DFT results

## Fe₂O(SO₄)₂ in C2/m
r2SCAN+U and HSE06 results
highest polar LO phonon frequency: 1288 cm⁻¹

## Al2GeO4(OH)2 in C2/c
r2SCAN meta-GGA results
highest polar LO phonon frequency: 3738 cm⁻¹